Simulation summary

With diffusion Monte Carlo on cohesion (with LDA's fixed nodes, against r2SCAN), we obtain for Mg2Si2As3P [C2] a cohesive energy correction ΔE_coh from diffusion quantum Monte Carlo of -0.02 eV/atom.

Calculations on Pb1 Se2 Tl1 [Pmmn] with rev-vdW-DF2 yield a density of 8.27 g/cm3, a decomposition energy (negative if stable) of 24 meV atom⁻¹ and a total density of states (TDOS) at EF of 0.49 per eV per atom.

With r2SCAN, we obtain for a (110)-oriented Bi3 O7 Sb1 surface [P-1] (remark: may be polar) a specific surface energy of 0.72 J m⁻².

Experiment gives In2 Te1 (phase not stated) a density of 6.47 g/cm³. With derived from the RPA on the volume (on r2SCAN's orbitals), we obtain for In2 Te1 [P4/nmm] a theoretical density from the RPA equilibrium volume of 6.66 g/cm3.

Calculations on Ag2 Hg1 S1 Sn1 Te3 [Cm] with HSE06 with spin-orbit coupling yield a conduction-band-edge spin splitting calculated with HSE06 of 66 meV, a HSE06 k-linear spin-splitting coefficient at the CBM of 1.86 eV Å, a Rashba character of the spin texture around the conduction band minimum in HSE06 of 94 %, a HSE06 single-axis weight of the spin polarisation at the bottom of the conduction band of 66 %, an overall uniaxial spin fraction at the conduction band minimum in HSE06 of 64 % and a valence-band-edge valley splitting calculated with HSE06 of 0.000 meV.

With r2SCAN, we obtain for C1 O2 Ti3 [Fddd] an E_form of -2.19 eV/atom.

With r2SCAN+rVV10, we obtain for N3 P1 Si1 [P21] a compression modulus of 143 GPa.

Calculations on C36 Laves phase HfZn2 with r2SCAN yield a compression modulus of 122 GPa.

With r2SCAN+rVV10, we obtain for Se3 Ti1 [P21/m] a net magnetic moment μ of 0.00 μ_B/atom.

Calculations on Ca1 Mg2 O8 P2 [P-3] with derived from AFQMC on cohesion (with the RPA's size correction) yield a correlation contribution to E_coh of 1.80 eV/atom.

With HSE06, we obtain for AgPd2Se3 [P-3m1] a calculated electronic band gap of 0.17 eV.

Calculations on As2 Ba1 Ca2 [P-3m1] with AFQMC on cohesion (against r2SCAN+rVV10) yield a ΔE_coh (AFQMC − DFT) of -0.38 eV/atom.

Calculations on Bi2 I1 In1 Se4 [C2/m] with r2SCAN+rVV10 yield a compression modulus of 30 GPa.

With r2SCAN, we obtain for Ni7 Pd3 [C2/m] a net magnetic moment μ of 0.67 μ_B/atom.

With r2SCAN+rVV10, we obtain for Ti5ZnSb2 [I4/mcm] a volume per atom of 17.4 Å3/atom.

With r2SCAN, we obtain for ErPSe4 [I41/acd] a density of 5.44 g/cm3 and a decomposition energy (negative if stable) of 27 meV atom⁻¹.

Calculations on the (123) surface of Pd6Au5Ge [Immm] with r2SCAN yield a specific surface energy of 1.21 J m⁻².

Calculations on a (111)-oriented Dy4 Hg1 Ni1 surface [F-43m] (no spin) with r2SCAN yield a specific surface energy of 1.12 J m⁻².

Calculations on Cu1 Hf1 Sn1 [P63mc] with r2SCAN yield a density of 10.91 g/cm3, a decomposition energy (negative if stable) of -13 meV atom⁻¹, a cohesive energy of 4.81 eV/atom and a total density of states (TDOS) at EF of 0.33 per eV per atom.

Calculations on Bi5 O12 Ru2 [C2/m] with r2SCAN yield a density of 8.73 g/cm3, a decomposition energy (negative if stable) of 22 meV atom⁻¹ and a cohesive energy of 4.29 eV/atom.

Calculations on Cu3 O12 Ti4 Y1 [Im-3] with r2SCAN yield a shear modulus of 114 GPa and a Young's modulus of 293 GPa.

With r2SCANh, we obtain for Ba1 O1 Se1 Zn1 [Cmcm] an E_form of -2.02 eV/atom.

With r2SCAN, we obtain for CaSn(BO3)2 [R-3] an E_form of -2.63 eV/atom.

Calculations on a (101)-oriented ordered CuGa0.5Al0.5Te2 surface [I-4] with r2SCAN yield a specific surface energy of 0.41 J m⁻².